Computed values

H in an interstitial site at the commensurate CoAl(110)/3C-SiC(111) interface with Si termination on the SiC side (optimal segregation site, A = 0.90 nm² per solute, coincidence lattice of 8:11 surface meshes, azimuthal rotation 12.4°, SiC strained by 3.1% and -3.3%) was studied in r²SCAN (remark: an idealized interface, with no sites tried inside the SiC; the host has moments that may be an artifact; may not be fully relaxed; the interface was relaxed in a higher electronic state), where its distance from the H solute to the nearest Co atom equals 1.60 Å, its distance from the H solute to the nearest Al atom equals 2.03 Å, its distance from the H solute to the nearest Si atom equals 2.07 Å, its Bader charge of solute H equals -0.42 e and its Voronoi cell volume of the H solute equals 8.0 Å3.